Formula & Symmetry & Case & Functional & Remark & Result \\
\hline
Sm2ZnAl & P4/mmm & - & PBEsol+SOC & - & net magnetic moment μ 2.97 Bohr magnetons per atom \\
CdAl4As4S & R3m & +0.75% isotropic strain within the (0001) plane & r2SCAN meta-GGA & without LO-TO splitting & ω_max(Γ) 456 1/cm \\
Ti3S2Te4 & P3m1 & - & rVV10 & - & elastic stiffness c33 40.74 GPa; elastic stiffness c44 10.87 GPa; Hill-averaged Poisson ratio 0.266 \\
Ba2Al6BiSb & Amm2 & - & HSE06 hybrid DFT & - & V/N 26.3 Å^3/atom \\
HgSnSe & Cmme & at 6 gigapascals & OFR2 & - & V/N 23.3 Å^3/atom \\
PbZnTe2 & P3m1 & - & MVS & - & hole conductivity effective mass (directional harmonic mean) 0.333 m0 \\
Cd2ZnS3 & P63mc & - & r2SCAN meta-GGA & - & frequency of the lowest Γ-point optical mode (negative values denote imaginary frequencies) 26.88 1/cm; mean κ_lat (T = 300 K) 7.811 W/m·K; κ_lat ⊥ c at 300 K 8.302 W/m·K; lattice thermal conductivity parallel to c (300 K) 6.828 W/m·K; directionally averaged lattice thermal conductivity at 300 K without isotope scattering 8.115 W/m·K \\
Ir4As4TeSe3 & R3 & - & HISS & - & calculated direct gap E_g,dir 2.762 eV \\
AuAgCl6 & R-3 & - & HSE06 hybrid DFT & - & calculated direct gap E_g,dir 1.584 eV \\
Zn2SnSiN4 & I-4 & - & DD-RSH-CAM & - & calculated direct gap E_g,dir 3.369 eV \\
ScAlRh2 & Fm-3m & on the lattice of ScZrRh2 & HSE06 hybrid DFT & without LO-TO splitting & ω_max(Γ) 231 1/cm \\
TaW2C2 & Immm & - & DFT (PBEsol) & - & V/N 11.9 Å^3/atom \\
Au2CaSiS4 & Pmn21 & - & DFT (PBEsol) & without LO-TO splitting & ω_max(Γ) 521 1/cm \\
BeSe & P-3m1 & - & r2SCAN+D3(BJ) & - & ΔE_f -0.82 eV per atom \\
BeAu2SiTe4 & I-4 & - & DFT (PBEsol) & without LO-TO splitting & ω_max(Γ) 440 1/cm \\
AgAlSe2 & P-4m2 & - & PET-OMAD-S (machine-learned potential) & - & relative energy E_rel (reference: I-42d structure) 29.87 meV per atom \\